Computed values

With r²SCAN+rVV10, we obtain for neutral interstitial N in CaNi$_{8}$ in I4/mmm (relative to the pure elements, supercell of 27 atoms) (remark: doubtful: it includes the strain energy of another functional's geometry) a defect formation energy of -0.30 eV.

Calculations on a neutral vacant Si site (site 3 of 3) in GaLa$_{2}$Rh$_{3}$Si$_{4}$ in P$\bar{4}$m2 (relative to the pure elements, supercell of 30 atoms) with r²SCAN+SOC (remark: doubtful: it includes the strain energy of another functional's geometry) yield a defect formation energy of 2.19 eV.

Calculations on a neutral S-on-Pb antisite (site 3 of 4) in Pb4Sn3S7 in Imm2 (28-atom cell, from the pure elements) with r²SCAN+rVV10 yield a defect formation energy of 2.81 eV.

Calculations on a neutral vacant Zn site (site 1 of 3) in MgO$_{4}$Zn$_{3}$ in P2$_{1}$/m (relative to the pure elements, supercell of 32 atoms) with GGA-PBEsol yield a defect formation energy of 4.40 eV.